Calculated properties

Task: estimate the r2SCAN+rVV10 result for trigonal As2 Sb1 Y3 [P-3m1].
Answer: magnitude of the As quadrupole coupling constant 4.63 MHz and highest As NQR frequency 2.32 MHz

Task: estimate the r²SCAN result for tetragonal C1 La2 Sb2 Sc2 [I4/mmm].
Answer: magnitude of the Sb quadrupole coupling constant 38.1 MHz and highest Sb NQR frequency 11.4 MHz

Task: estimate the r²SCAN result for tetragonal Mn1 Rh1 Ti2 [P4/mmm].
Answer: magnitude of the Mn quadrupole coupling constant 18.7 MHz, highest Mn NQR frequency 5.61 MHz, principal component of the electric field gradient at the rhodium site -3.11 ×10²¹ V/m² and EFG asymmetry parameter η at the Rh site 0.00

Task: estimate the r²SCAN result for Sr12Zn6In [Im-3].
Answer: magnitude of the Zn quadrupole coupling constant 10.6 MHz, highest Zn NQR frequency 2.94 MHz and principal component of the electric field gradient at the indium site 0.00 ×10²¹ V/m²

Q: What does r²SCAN give for tetragonal Ga3 La2 Pt4 Sc1 [P-4m2]?
A: The magnitude of the Sc quadrupole coupling constant is 11.6 MHz and the highest Sc NQR frequency is 2.48 MHz.

Q: What does r2SCAN+rVV10 give for Ca2ZnSbAs [P21/m]?
A: The magnitude of the Sb quadrupole coupling constant is 60.2 MHz, the highest Sb NQR frequency is 15.9 MHz, the principal component of the electric field gradient at the arsenic site is 9.43 ×10²¹ V/m², the EFG asymmetry parameter η at the As site is 0.71, the magnitude of the As quadrupole coupling constant is 70.9 MHz and the highest As NQR frequency is 38.4 MHz.

Q: What does r2SCAN+rVV10 give for tetragonal Al1 Cs1 Si1 [P4/nmm]?
A: The magnitude of the Al quadrupole coupling constant is 1.30 MHz, the highest Al NQR frequency is 0.391 MHz, the principal component of the electric field gradient at the silicon site is -1.53 ×10²¹ V/m² and the EFG asymmetry parameter η at the Si site is 0.03.

Q: What does r²SCAN give for Cs(BF4)2 [C2/m]?
A: The magnitude of the B quadrupole coupling constant is 1.16 MHz and the highest B NQR frequency is 0.578 MHz.

Q: What does r²SCAN give for hexagonal B6 V1 Zr2 [P6/mmm]?
A: The magnitude of the V quadrupole coupling constant is 0.896 MHz, the highest V NQR frequency is 0.192 MHz, the principal component of the electric field gradient at the boron site is -0.52 ×10²¹ V/m², the EFG asymmetry parameter η at the B site is 0.22, the magnitude of the B quadrupole coupling constant is 0.506 MHz and the highest B NQR frequency is 0.255 MHz.

Q: What does r2SCAN+rVV10 give for rhombohedral H1 Nb1 S1 Se1 [R3m]?
A: The magnitude of the H quadrupole coupling constant is 0.056 MHz, the highest H NQR frequency is 0.042 MHz, the principal component of the electric field gradient at the selenium site is -3.43 ×10²¹ V/m², the EFG asymmetry parameter η at the Se site is 0.00, the principal component of the electric field gradient at the sulfur site is -2.26 ×10²¹ V/m² and the EFG asymmetry parameter η at the S site is 0.00.

Q: What does r²SCAN give for tetragonal As1 Ca1 Co2 Si1 [I4mm]?
A: The magnitude of the As quadrupole coupling constant is 63.2 MHz and the highest As NQR frequency is 31.6 MHz.

Task: estimate the r²SCAN result for tetragonal As1 Pd5 Ta1 [P4/mmm].
Answer: magnitude of the As quadrupole coupling constant 68.3 MHz and highest As NQR frequency 34.2 MHz

Q: What does r²SCAN give for tetragonal Mn2 Ni1 Rh9 [P4/mmm]?
A: The magnitude of the Ni quadrupole coupling constant is 1.72 MHz and the highest Ni NQR frequency is 0.860 MHz.

Q: What does r²SCAN give for tetragonal La2 Mg1 Rh1 Sr1 [P4/mmm]?
A: The magnitude of the La quadrupole coupling constant is 27.8 MHz, the highest La NQR frequency is 5.79 MHz, the principal component of the electric field gradient at the magnesium site is -3.30 ×10²¹ V/m², the EFG asymmetry parameter η at the Mg site is 0.00, the magnitude of the Mg quadrupole coupling constant is 15.9 MHz and the highest Mg NQR frequency is 4.77 MHz.

Task: estimate the r²SCAN result for tetragonal Al1 Au1 Cu2 [I4/mmm].
Answer: magnitude of the Al quadrupole coupling constant 2.05 MHz and highest Al NQR frequency 0.616 MHz

Task: estimate the r²SCAN result for orthorhombic C3 Nb2 Zr1 [Immm].
Answer: magnitude of the Nb quadrupole coupling constant 9.43 MHz and highest Nb NQR frequency 1.48 MHz